Computed values

At the PBEsol level, the (112̄0) ZnSiP₂ surface (R3m) (7.5 Å thick film) shows an average nearest-neighbor distance of 2.222 angstrom, a slab thickness between the outermost nuclei of 6.666 angstrom and a minimum interatomic distance of 2.140 angstrom.
According to PBEsol, the (110) RuFe₂Ni₃ surface (P4/mmm) (3.5 Å thick film) has an average nearest-neighbor distance of 2.374 angstrom, a slab thickness between the outermost nuclei of 1.739 angstrom and a minimum interatomic distance of 2.326 angstrom.
At the PBEsol level, the (001) B20 NiSi surface (P2₁3) (8.9 Å thick film) shows an average nearest-neighbor distance of 2.313 angstrom, a slab thickness between the outermost nuclei of 7.651 angstrom and a minimum interatomic distance of 2.259 angstrom.
According to LDA, the (001) BaSnGe₂ surface (Cmcm) (5.2 Å thick film) has an average nearest-neighbor distance of 2.825 angstrom, a slab thickness between the outermost nuclei of 2.814 angstrom and a minimum interatomic distance of 2.634 angstrom.
At the PBE level, the (101̄0) RuNi surface (R3̄m) (3.8 Å thick film) shows an average nearest-neighbor distance of 2.475 angstrom, a slab thickness between the outermost nuclei of 3.035 angstrom and a minimum interatomic distance of 2.446 angstrom.
At the PBEsol level, the (100) Lu₂Pd₂In surface (P4/mbm) (3.8 Å thick film) shows an average nearest-neighbor distance of 2.700 angstrom, a slab thickness between the outermost nuclei of 2.417 angstrom and a minimum interatomic distance of 2.693 angstrom.
According to PBEsol, the (001) surface of CoNiGeSi (P21/m) (17.5 Å film) has an average nearest-neighbor distance of 2.280 angstrom, a slab thickness between the outermost nuclei of 16.28 angstrom and a minimum interatomic distance of 2.260 angstrom.
At the PBEsol level, the (112̄0) Re₃N surface (P6̄m2) (4.2 Å thick film) shows an average nearest-neighbor distance of 2.127 angstrom, a slab thickness between the outermost nuclei of 2.709 angstrom and a minimum interatomic distance of 1.960 angstrom.
At the PBEsol level, the (010) Ga surface (Cmce) (7.6 Å thick film) shows an average nearest-neighbor distance of 2.628 angstrom, a slab thickness between the outermost nuclei of 5.558 angstrom and a minimum interatomic distance of 2.561 angstrom.
At the r2SCAN level, a sheet of ZrSn₂Se₅S shows an average nearest-neighbor distance of 2.659 angstrom, a vertical height h between the lowest and highest atoms of 3.245 angstrom, a lattice parameter a of 3.798 angstrom, a lattice parameter b of 19.93 angstrom, an average distance from S to its 3 nearest neighbors of 2.597 angstrom and an average distance from Se to its 3 nearest neighbors of 2.716 angstrom.
According to PBE, the (001) C49-TiSi₂ surface (8.9 Å thick film) has an average nearest-neighbor distance of 2.482 angstrom, a slab thickness between the outermost nuclei of 7.407 angstrom and a minimum interatomic distance of 2.373 angstrom.
According to PBE, the (010) surface of Ta2NbCN2 (Amm2) (9.2 Å film) has an average nearest-neighbor distance of 2.058 angstrom, a slab thickness between the outermost nuclei of 8.286 angstrom and a minimum interatomic distance of 1.979 angstrom.
According to PBEsol, the (010) NbWGe₂Si₂ surface (Cm) (8.2 Å thick film) has an average nearest-neighbor distance of 2.591 angstrom, a slab thickness between the outermost nuclei of 6.690 angstrom and a minimum interatomic distance of 2.514 angstrom.
According to PBEsol, the (001) rock salt ScN surface (Fm3̄m) (11.2 Å thick film) has an average nearest-neighbor distance of 2.188 angstrom, a slab thickness between the outermost nuclei of 8.847 angstrom and a minimum interatomic distance of 2.166 angstrom.
According to PBE, the (110) α-MoSi₂ surface (I4/mmm) (9.1 Å thick film) has an average nearest-neighbor distance of 2.551 angstrom, a slab thickness between the outermost nuclei of 6.820 angstrom and a minimum interatomic distance of 2.525 angstrom.
According to PBE, the (112̄0) ordered Ga₀.₄Al₀.₆Sb₀.₈As₀.₂ surface (R3m) (6.5 Å thick film) has an average nearest-neighbor distance of 2.623 angstrom, a slab thickness between the outermost nuclei of 4.971 angstrom and a minimum interatomic distance of 2.447 angstrom.
At the r2SCAN level, the (110) zinc blende MgSe surface (F4̄3m) (16.8 Å thick film) shows an average nearest-neighbor distance of 2.539 angstrom, a slab thickness between the outermost nuclei of 14.96 angstrom and a minimum interatomic distance of 2.486 angstrom.
At the PBE level, the (001) scheelite HfGeO₄ surface (10.6 Å thick film) shows an average nearest-neighbor distance of 1.858 angstrom, a slab thickness between the outermost nuclei of 9.790 angstrom and a minimum interatomic distance of 1.803 angstrom.
At the LDA level, the (001) alpha-cristobalite SiO₂ surface (P4₃2₁2) (8.6 Å thick film) shows an average nearest-neighbor distance of 1.586 angstrom, a slab thickness between the outermost nuclei of 7.393 angstrom and a minimum interatomic distance of 1.520 angstrom.
According to PBEsol, the (010) Ni₂CuSn surface (Ama2) (9.2 Å thick film) has an average nearest-neighbor distance of 2.484 angstrom, a slab thickness between the outermost nuclei of 7.864 angstrom and a minimum interatomic distance of 2.386 angstrom.
At the PBEsol level, the (100) LiAlBr₄ surface (Cmmm) (16.8 Å thick film) shows an average nearest-neighbor distance of 2.454 angstrom, a slab thickness between the outermost nuclei of 15.76 angstrom and a minimum interatomic distance of 2.347 angstrom.
According to PBEsol, the (100) AlB₂N₂P surface (Imm2) (8.0 Å thick film) has an average nearest-neighbor distance of 1.655 angstrom, a slab thickness between the outermost nuclei of 7.641 angstrom and a minimum interatomic distance of 1.505 angstrom.
According to PBEsol, the (112̄0) ordered NiP₀.₅As₀.₅ surface (P6̄m2) (5.2 Å thick film) has an average nearest-neighbor distance of 2.239 angstrom, a slab thickness between the outermost nuclei of 3.773 angstrom and a minimum interatomic distance of 2.180 angstrom.
At the LDA level, the (001) rutile HfO₂ surface (8.0 Å thick film) shows an average nearest-neighbor distance of 1.976 angstrom, a slab thickness between the outermost nuclei of 6.311 angstrom and a minimum interatomic distance of 1.925 angstrom.